crystal  symmetry  system  functional  remark  result
amorphous In-Ga-O with In:Ga = 3:1  -  metal with a share of the trapped electrons at an O vacancy (charge 0)  LAK on r2SCAN geometries  such values missed their lab check, which had only other elements; a learned potential made the glass; some sites may ionize in a larger cell; some sites aren't minima in HSE06; some sites include a lasting rearrangement of the glass  mean magnitude of the ¹¹⁵In quadrupolar coupling constant C_Q over the 5 sites coordinated by 5 O 195 MHz
CH3NC + O → CH2NC + OH reaction with all species adsorbed on Co(0001)  -  -  rev-vdW-DF2  not checked against measurements  ΔE_r (each adsorbed species calculated separately) 0.62 eV
the reaction SiHOC(CH3)(CHC(CH3)(O))* → SiOC(CH3)(CHC(CH3)(O))* + H* on Si-terminated PtSi(011) (axes b < a < c)  -  -  RPBE//rev-vdW-DF2  -  forward activation barrier from the adsorbed reactant 0.52 eV
NaCl-type AlN with Zr on 18.8% of cation sites, compensated by 6.25% cation-site vacancies  -  stress-free, Al36Zr9N48 SQS supercell, one configuration  DFT-LDA  not checked against measurements  a-axis lattice parameter 4.157 angstrom
tetragonal (P42/nmc) HfO2 with Gd on 12.5% of the cation sites and Nb on 12.5% of the cation sites  -  stress-free, one quasi-random Hf24Gd4Nb4O64 cell  r2SCAN meta-GGA  not checked against measurements  shortest lattice parameter of the pseudocubic cell 5.108 angstrom; intermediate pseudocubic lattice parameter 5.122 angstrom; longest pseudocubic lattice parameter 5.211 angstrom
monoclinic zirconium(IV) oxide  -  oxygen monovacancy, O site with 3 Zr ligands, mean bond length 2.09 Å, net spin moment 1 μB when the charge is +1 and 0 μB when it is 0, metastable geometry at charge 0  DD-r2SCAN  -  (+1/0) charge transition level above the VBM 4.56 eV; (+1/0) charge transition level below the CBM 1.45 eV
rearranged, otherwise clean β-Ga2O3(010) slab with HBr adsorbed at an areal density of 2.9 nm⁻²  -  1.37 nm² surface cell  r2SCAN+rVV10  from a provisional projection  initial-state average ICOHP of the back bonds to Ga left unbroken, for surface O that gains 1 added H neighbors -6.89 eV; average O-Ga back-bond ICOHP after surface modification (unbroken bonds, surface O with 1 added H) -4.69 eV
amorphous Ga-Zn-O with Ga:Zn = 1:5  -  Zn atom (bonded to 3 O; to 4 O without the defect; 2.79 Å from the defect) at an O vacancy holding two H (charge 0; as two H on metals; the missing O was bonded to 4 Zn; nearest metals Zn at 1.7 Å, Zn at 1.8 Å, Zn at 2.8 Å, Zn at 2.9 Å and Zn at 3.7 Å)  LAK on r2SCAN geometries  such values missed their lab check; a learned potential made the glass  nuclear quadrupole coupling constant C_Q of ⁶⁷Zn 57.4 MHz
amorphous indium gallium zinc oxide with an atomic ratio of In:Ga:Zn = 4:2:3  -  O atom (bonded to 3 In and 1 Ga; 3.04 Å from the defect) at interstitial H (charge -1; as a hydroxyl; nearest metals In at 2.3 Å, In at 2.5 Å, Zn at 2.5 Å, In at 2.6 Å and In at 2.8 Å)  r2SCAN meta-GGA  not checked against measurements; a learned potential made the glass; metals trap two of the electrons, and in HSE06 such forms are almost never as stable as charge +1; without the cell's charged background, about 0.2 eV higher per unit of positive charge; with the core hole its sign may differ  initial-state O 1s core-level binding energy shift relative to the O average in the defect-free film 0.71 eV; defect-induced initial-state shift in the O 1s binding energy of the same atom 0.44 eV
the reaction Co(EtCp)2(g) → Co(s) + 19/2 C(s) + 9/2 CH4(g)  -  -  RPBE//rev-vdW-DF2  this method missed its lab check, putting depositions too far uphill  ZPE-uncorrected reaction energy (electronic energies only) -4.39 eV; reaction free energy ΔG(T = 200 °C, p_i = 1 bar for each gas) -6.52 eV; reaction free energy ΔG(T = 300 °C, p_i = 1 bar for each gas) -6.92 eV; reaction free energy ΔG(T = 400 °C, p_i = 1 bar for each gas) -7.29 eV
amorphous In-Ga-Zn oxide (In:Ga:Zn = 10:1:1)  -  O atom (bonded to 3 In; to 4 In without the defect; 2.65 Å from the defect) at an O vacancy (charge +2; the missing O was bonded to 3 In; nearest metals In at 2.4 Å, In at 2.6 Å, In at 2.9 Å, In at 2.9 Å and Zn at 3.2 Å)  LAK on r2SCAN geometries  such values missed their lab check; a learned potential made the glass  ¹⁷O quadrupole coupling C_Q (eQV_zz/h) 4.77 MHz
S at the Σ13 (431) symmetric tilt grain boundary about [-111] in fcc Cu  -  on a Cu site at a distance of 1.2 Å from the grain boundary plane, 1 solute atom per 0.98 nm² of boundary  r2SCAN meta-GGA  this method missed its lab check  segregation energy from substitutional solution in bulk copper (negative when the solute is bound) -0.61 eV
aqueous reaction HF + H10N6OSi4 (SMILES O[Si]12N[SiH]3N[SiH](N[SiH](N3)N1)N2) → H11FN6OSi4 (SMILES N[SiH]1N[SiH]2N[SiH](N1)N[Si](O)(F)N2)  -  purely implicit solvation in pure water, undissociated molecules at 1 M  ωB97M-V/C-PCM//B3LYP-D4  checked against only a few measurements  ΔG_rxn at 25 °C -122.8 kJ mol⁻¹
amorphous indium gallium zinc oxide with an atomic ratio of In:Ga:Zn = 1:1:2  -  Zn atom (neighbours O at 2.00, 2.07, 2.09 and 2.15 Å; H at 1.66 Å; nearest metal Zn at 2.85 Å; 1.66 Å from the defect) at interstitial H (charge -1; as H on metal; nearest metals Zn at 1.7 Å, Zn at 1.7 Å, Ga at 2.5 Å, Zn at 3.0 Å and Ga at 3.2 Å)  HSE06 on r2SCAN geometries  such values missed their lab check; a learned potential made the glass; usually not the lowest form at this charge  nuclear quadrupole coupling constant C_Q of ⁶⁷Zn 26.5 MHz; EFG asymmetry parameter η 0.32
zinc-blende boron monophosphide  -  ruthenium substitutional on boron  DD-RSH-CAM  less sure for a partly filled d or f shell  (+1/0) charge transition level above the VBM 1.20 eV; (+1/0) charge transition level below the CBM 0.75 eV; (0/-1) charge transition level above the VBM 1.66 eV; (0/-1) charge transition level below the CBM 0.29 eV
clean Ge(100)-p(2×2) surface with asymmetric dimers  -  surface Ge atom (bonded to 3 Ge, and to O of the adsorbate; 0.5 Å below the adsorbate-free surface's top heavy atom) beside intact adsorbed MoO2Cl2, surface concentration Γ = 0.78 nm⁻²  r2SCAN+rVV10  -  lower end of the Ge–Ge bond-length range 2.45 angstrom; d_max(Ge–Ge) 2.57 angstrom; length of the Ge-O bond to the adsorbed species 1.99 angstrom
RhSi (rhodium monosilicide)  Pnma, no. 62  0.2 at.% Rh-rich  RPBE + dilute-defect thermodynamics  the same calculation in r2SCAN missed its lab check on diffusion in compounds  c-axis effective activation energy for diffusion mediated by Si vacancies at 300 °C, E_f + E_m 2.03 eV; effective activation energy of Si interstitial diffusion along the c axis at 300 °C (formation + migration) 4.65 eV
RuO2(OH)2 → RuO(OH)2 + O (gas phase)  -  -  PBE0-D3(BJ)//ωB97X-D3(BJ)  not checked against measurements; a ground state's spin is unsure  D_0 3.94 eV
monoclinic HfO2  P21/c  F on O's site next to interstitial H, on the O site with 3 Hf neighbours at a mean 2.08 Å, net spin 1 μB at charge +1 and 0 μB at charge 0, in a metastable form at charge 0  r2SCAN meta-GGA  one charge is never the lowest (negative U); such energies were too low in their lab check  vertical optical ionization energy, electron to the conduction band, initial charge state 0 0.54 eV
the gas-phase dissociative electron attachment e⁻ + InHI2 → InHI⁻ + I  -  -  PBE0-D3(BJ)//ωB97X-D3(BJ)  not checked against measurements  thermochemical threshold at 0 K 0.55 eV
gaseous [Mo(OH)5]2  -  -  PBE0-D3(BJ)  a ground state's spin is unsure  molecular dipole 0.14 D; orbital energy of the HOMO -6.73 eV; calculated HOMO-LUMO separation 4.04 eV; zero-point vibrational energy (ZPVE) 374.3 kJ mol⁻¹; standard entropy S° at 298 K 566 J/(mol K); harmonic wavenumber of the strongest infrared band 659 cm⁻¹
amorphous In-Ga-Zn oxide (In:Ga:Zn = 4:1:1)  -  O atom (of a hydroxyl; neighbours In at 2.12 Å (which has 6 O), In at 2.20 Å (6 O), In at 2.38 Å (6 O); H at 0.984 Å; 0.98 Å from the defect) at interstitial H (charge +1; as a hydroxyl; nearest metals In at 2.7 Å, In at 2.7 Å, In at 2.8 Å, In at 3.0 Å and In at 3.1 Å)  HSE06 on r2SCAN geometries  such values missed their lab check; a learned potential made the glass; the structure isn't a minimum in HSE06; includes a lasting rearrangement of the glass  ¹⁷O quadrupole coupling C_Q (eQV_zz/h) -5.55 MHz; EFG asymmetry parameter η 0.21
gas-phase dissociative electron attachment e⁻ + Ge(OH)(OiPr) → Ge(OiPr)⁻ + OH  -  -  PBE0-D3(BJ)//ωB97X-D3(BJ)  not checked against measurements  thermochemical threshold at 0 K 3.62 eV
cubic scandium sesquioxide  -  zirconium substitutional on scandium, site 8a, first coordination shell 6 × O, average site–O distance 2.12 Å  HSE06 hybrid DFT  a charge may not be stable; this method missed its lab check on levels  PL FWHM (300 K, hole capture, initial charge 0) 0.68 eV